Computed values

Sc₂HfSe₄ in C2/m, No. 12 by PBEsol -> net magnetization 0.0 Bohr magnetons per atom
Sr₂Pd₂GeP in P-6m2, No. 187, compare: mixture by PBEsol -> PBEsol equilibrium volume 22.65 A^3/atom, PBEsol formation enthalpy ΔHf at 0 K -0.856 eV atom⁻¹